At the r2SCAN+rVV10 level, ZB Al0.75Sc0.25N:Zn (Zn on 6.25% of cation sites, compensating V_N on 2.08% of N sites) (no applied stress, one SQS realization with cell contents Al33Sc12Zn3N47) shows a N effective coordination number of 3.9 and a mean bond length of nitrogen atoms of 1.935 Å.

At the r2SCAN+rVV10 level, cubic rocksalt (B1) Ga0.75Sc0.25N with 16.7% yttrium substitution on the cation sublattice (no applied stress, one SQS realization with cell contents Ga28Sc12Y8N48) shows a N effective coordination number of 5.3 and a mean bond length of nitrogen atoms of 2.168 Å.

At the r2SCAN+rVV10 level, wurtzite-structure GaN containing 16.7 at.% zinc and 16.7 at.% silicon relative to total cations ((0001) film, ε_xx = ε_yy = 0%, single SQS cell (Ga32Zn8Si8N48)) shows a N effective coordination number of 3.7 and a mean bond length of nitrogen atoms of 1.901 Å.

At the r2SCAN+rVV10 level, Ga-substituted Al0.67Sc0.33N in the layered hexagonal phase, kept flat, with Ga at 16.7% cation-site occupancy (ε_xx = ε_yy = -1% referred to the wurtzite phase's (0001) plane, one SQS realization, Al24Sc16Ga8N48) shows a N effective coordination number of 3.3 and a mean bond length of nitrogen atoms of 1.880 Å.

According to r2SCAN+rVV10, Ca/Zr co-doped zinc-blende AlN (4.17% Ca and 4.17% Zr, as fractions of cation sites) (no applied stress, one SQS realization with cell contents Al44Ca2Zr2N48) has a N effective coordination number of 3.9 and a mean bond length of nitrogen atoms of 1.905 Å.

According to r2SCAN+rVV10, cubic rocksalt (B1) AlN with boron and lutetium substituting 8.33% and 8.33% of the cations, respectively (no applied stress, one SQS realization with cell contents Al40B4Lu4N48) has a N effective coordination number of 4.4 and a mean bond length of nitrogen atoms of 1.903 Å.

At the r2SCAN+rVV10 level, wurtzite-structure AlN containing 4.17 at.% calcium and 2.08 at.% tantalum relative to total cations (no applied stress, one SQS realization with cell contents Al45Ca2TaN48) shows a N effective coordination number of 3.9 and a mean bond length of nitrogen atoms of 1.898 Å.

At the r2SCAN+rVV10 level, wurtzite-structure AlN containing 25 at.% beryllium and 25 at.% titanium relative to total cations (no applied stress, one SQS realization with cell contents Al24Be12Ti12N48) shows a N effective coordination number of 3.9 and a mean bond length of nitrogen atoms of 1.870 Å.

At the r2SCAN+rVV10 level, Zn/Mo co-doped zinc-blende AlN (12.5% Zn and 4.17% Mo, as fractions of cation sites) (no applied stress, one SQS realization with cell contents Al40Zn6Mo2N48) shows a N effective coordination number of 3.9 and a mean bond length of nitrogen atoms of 1.899 Å.

According to r2SCAN+rVV10, wurtzite Al0.75Sc0.25N with Zr on 6.25% of the cation sites and compensating vacancies on 2.08% of the cation sites ((0001) film at +2% biaxial strain, one quasi-random Al32Sc12Zr3N48 cell) has a N effective coordination number of 3.7 and a mean bond length of nitrogen atoms of 1.960 Å.

According to r2SCAN+rVV10, zinc blende AlN with Zn on 8.33% of the cation sites and O on 8.33% of the anion sites (stress-free, one quasi-random Al44Zn4N44O4 cell) has a N effective coordination number of 4.0 and a mean bond length of nitrogen atoms of 1.889 Å.

According to r2SCAN+rVV10, wurtzite AlN with Ca on 8.33% of the cation sites and Hf on 8.33% of the cation sites ((0001) film at -3% biaxial strain, one quasi-random Al40Ca4Hf4N48 cell) has a N effective coordination number of 3.7 and a mean bond length of nitrogen atoms of 1.892 Å.